- amorphous InGaZnO4, O atom (bonded to 1 In, 1 Ga and 2 Zn; 3.50 Å from the defect) at an O vacancy (charge +2; the missing O was bonded to 2 In, 1 Ga and 1 Zn; nearest metals Ga at 2.1 Å, In at 2.4 Å, Zn at 2.6 Å, In at 2.8 Å and Zn at 3.2 Å): HSE06 on r2SCAN geometries (remark: such values missed their lab check; a learned potential made the glass; includes a lasting rearrangement of the glass) C_Q (e²qQ/h) of ¹⁷O 3.16 MHz
- Si(100)-(2×1), with one F on each dimer atom, etch step (*Ge)SiF3 → *GeF + SiF2(g) (SiF2 leaving; once the site has reacted with 2 F2; Ge in place of three of the site's Si neighbours), 1.18 nm² cell: r2SCAN+rVV10 (remark: this method missed its lab check on barriers; a higher saddle may lie on the way; the saddle may be that of another motion) Ea 2.95 eV, barrier for the reverse step, starting from an intermediate 0.88 eV, overall activation energy with desorption included, taken as the largest climb from any state to a later one 3.48 eV
- Cl-terminated Si(001)-(2×1) with one subsurface C atom directly below the reaction site, reaction SiCl2(g) + Cl* → SiCl3* (insertion in a surface bond) at a surface Si atom, surface cell area 2.36 nm²: ωB97M-V//r2SCAN+rVV10 (remark: not checked against measurements) reactant adsorption energy (negative if bound) -0.35 eV, reaction energy with the separated reactants as the zero of energy, to the product -1.19 eV
- gaseous ZrClBr, name: bromochlorozirconium: B2GP-PLYP-D3(BJ)//ωB97X-D3(BJ) (remark: not checked against measurements; a ground state's spin is unsure) adiabatic electron affinity Eea 1.50 eV, first VDE of the corresponding monoanion 1.53 eV
- amorphous Al2O3 surface at a coverage of 7.2 OH per nm², C atom (bonded to O and Ru; one of 2 alike) of intact adsorbed RuCpEt(CO)2, adsorbed at a surface density of 0.90 × 10¹⁴ per cm²: PBEsol ΔSCF on r2SCAN+rVV10 geometries (remark: not checked against measurements; one small patch, and a learned potential made the glass; the surface is metastable, as it has a lower form) core-level C 1s binding-energy shift (relative to C bonded to O and Ru in gaseous RuCpEt(CO)2) -0.15 eV
- F on O's site in amorphous In-Ga-Zn oxide (In:Ga:Zn = 2:1:3), at an O site originally bonded to Zn at 1.89 Å, In at 2.05 Å, In at 2.12 Å, Fermi level at the conduction band minimum, against ½F2 and ½O2: HSE06 (relaxed in HSE06) (remark: a learned potential made the glass; not checked against measurements; one site in one model) formation energy in charge state +1 -1.65 eV
- In1 P1, As interstitial (As(i)), chemical potentials referenced to the elemental phases: r2SCAN+rVV10 with HSE06 band edges (remark: a lower state may be missing; the guest may have taken a host atom's site; not checked against measurements) E_form (EF at midgap) 3.06 eV, thermodynamically stable charge state at EF = E_VBM + Eg/2 1 e
- gaseous Ru(CO)4(PH3), name: tetracarbonyl(phosphine)ruthenium: ωB97M-V//ωB97X-D3(BJ) (remark: not checked against measurements; the ion is at best metastable) adiabatic electron affinity Eea 0.29 eV, first VDE of the corresponding monoanion 1.51 eV
- ordered Hf0.5Zr0.5O2 in Pc, Cu replacing Hf (CuHf), polar orthorhombic phase, Hf and Zr in alternate (001) planes, charge -1, spin 1, about C1 symmetry, nucleus: Zr with 7 O at 2.04 to 2.28 Å, 3.5 Å from the atom with the most spin: r2SCAN on HSE06 geometries (remark: not checked against measurements) e²qQ/h (⁹¹Zr) -20.7 MHz
- wurtzite ZnO in P63mc, N on O's site next to a vacancy of O, charge -1, Cs symmetry, local vibrational mode: the 3rd highest of 3, mainly a stretch of Zn-N: r2SCAN meta-GGA (remark: may lie within the host's longitudinal optical band) fraction of the mode's kinetic energy localized on the defect's N atom 0.78, fraction of the mode's kinetic energy on a Zn atom 1.93 Å from the defect's N atom 0.05, angle between the c axis and the displacement of the defect N atom 11 degrees
- gas-phase DI channel e⁻ + H3PO3 → 2e⁻ + PO(OH)2⁺ + H, parent molecule: phosphonic acid: PBE0-D3(BJ)//ωB97X-D3(BJ) (remark: not checked against measurements) reaction threshold energy from thermochemistry at 0 K 11.92 eV
- diamond-cubic C Σ3 (55-1)/(117)[1-10] ATGB: HSE06 hybrid DFT (remark: not checked against measurements; the boundary was relaxed in a higher electronic state) GB energy 3.174 J/m2